Simulation summary

With LDA on r2SCAN+rVV10 geometries, we obtain for a protonic defect (H⁺ bound to N) at the 180° domain wall parallel to (10-10) in wurtzite GaN (zigzag-type IDB*, defect charge state +1, defect coverage of one per 99 Å² of wall, planar wall displacement) (remark: not checked against measurements) an intrinsic domain-wall motion barrier (no defect) for the same wall area of 3.459 eV.

Calculations on Ca dopant on the Ba sublattice at the (100)-plane 180° domain wall in tetragonal BaTiO3 (pseudomorphic to SrTiO3, q = 0, defect coordinates (0, 0, 0) referred to the non-polar parent structure, defect coverage of one per 65 Å² of wall, planar wall displacement) with PBEsol on r2SCAN+rVV10 geometries (remark: not checked against measurements) yield an intrinsic domain-wall motion barrier (no defect) for the same wall area of 0.307 eV.

Calculations on wurtzite GaN with Sc on an Ga site paired with a vacant N site at the 180° domain wall on (10-10) (IDB* zigzag wall, q = +1, defect sites (0.333, 0.667, 0) and (0.333, 0.667, -0.5) in the paraelectric reference cell, 99 Å² of wall per defect, wall kept planar as it moves) with r2SCAN on r2SCAN+rVV10 geometries (remark: not checked against measurements) yield an intrinsic domain-wall motion barrier (no defect) for the same wall area of 3.418 eV.

Calculations on a missing O atom at the (100) 180° domain wall of ferroelectric orthorhombic Hf0.5Zr0.5O2 (space group Pca2₁) (with the tetragonal pattern reversed and the polar layers in register, cations ordered in planes that alternate along c, charge +2, defect at (0.25, 0.25, 0.25) of the non-polar parent's cell, 4-fold O site, one defect per 51 Å² of wall, wall moving with oxygen crossing the cation plane) with LDA on r2SCAN+rVV10 geometries (remark: not checked against measurements) yield an intrinsic domain-wall motion barrier (no defect) for the same wall area of 0.138 eV.

Calculations on Y in place of Hf paired with a vacancy of O at the 180° domain wall on (010) in polar orthorhombic (Pca21) Hf0.5Zr0.5O2 (with the tetragonal pattern kept and the polar layers in register, cations ordered in planes that alternate along c, charge +1, defect at (0, 0, 0) and (0.25, -0.25, -0.25) of the non-polar parent's cell, 3-fold O site, one defect per 53 Å² of wall, wall moving with oxygen staying in its cation tetrahedron) with PBEsol on r2SCAN+rVV10 geometries (remark: not checked against measurements) yield an intrinsic domain-wall motion barrier (no defect) for the same wall area of 0.127 eV.

Calculations on Sn in place of Al at the 180° domain wall on (11-20) in wurtzite AlN (the armchair inversion boundary, charge +1, one defect per 107 Å² of wall, wall moving held flat) with LDA on r2SCAN+rVV10 geometries (remark: not checked against measurements) yield an intrinsic domain-wall motion barrier (no defect) for the same wall area of 1.946 eV.

Calculations on Mn_Al substitutional defect at the 180° DW on (10-10) in wz-AlN (zigzag-type IDB*, defect charge state -1, defect coverage of one per 93 Å² of wall, planar wall displacement) with r2SCAN+rVV10 (remark: not checked against measurements) yield an intrinsic domain-wall motion barrier (no defect) for the same wall area of 3.109 eV.

Calculations on Be_Al substitutional defect at the 180° DW on (10-10) in wz-AlN (zigzag-type IDB*, defect charge state -1, defect coverage of one per 93 Å² of wall, planar wall displacement) with PBEsol on r2SCAN+rVV10 geometries (remark: not checked against measurements) yield an intrinsic domain-wall motion barrier (no defect) for the same wall area of 2.868 eV.

Calculations on Si-for-Hf substitution at the (010)-plane 180° ferroelectric domain wall in o-phase (Pca2_1) Hf0.5Zr0.5O2 (with the tetragonal pattern kept and the polar layers in register, cations ordered in planes that alternate along c, at -2% biaxial strain across the polar axis, charge 0, defect at (0, 0, 0) of the non-polar parent's cell, one defect per 53 Å² of wall, wall moving with oxygen staying in its cation tetrahedron) with HSE06 on r2SCAN+rVV10 geometries (remark: not checked against measurements) yield an intrinsic domain-wall motion barrier (no defect) for the same wall area of 0.098 eV.

Calculations on Gd in place of Hf at the 180° domain wall on (100) in polar orthorhombic (Pca21) HfO2 (with the tetragonal pattern kept and the polar layers in register, charge -1, defect at (0.5, 0, 0.5) of the non-polar parent's cell, one defect per 51 Å² of wall, wall moving with oxygen staying in its cation tetrahedron) with r2SCAN on r2SCAN+rVV10 geometries (remark: not checked against measurements; depends on the cell's width) yield an intrinsic domain-wall motion barrier (no defect) for the same wall area of 0.321 eV.

With r2SCAN+rVV10, we obtain for polar orthorhombic Pca2₁ HfO2 with Y on an Hf site paired with a vacant O site at the 180° domain wall on (010) (X2^- mode changes sign across the DW, polar layers unshifted (locally Pbca), q = +1, pair at (0, 0, 0) and (0.25, -0.25, -0.25) in the nonpolar reference cell, O_3c site, 1 pair/53 Å² of DW, DW motion by O shifts across the cation plane) (remark: not checked against measurements) an intrinsic domain-wall motion barrier (no defect) for the same wall area of 0.826 eV.

Calculations on wz-AlN with V_N at the 180° DW on (10-10) (+2% in-plane (0001) biaxial strain, zigzag inversion domain wall IDB*, charge +1, wall coverage of one defect per 93 Å², sideways motion with the wall held flat) with LDA on r2SCAN+rVV10 geometries (remark: not checked against measurements) yield an intrinsic domain-wall motion barrier (no defect) for the same wall area of 2.367 eV.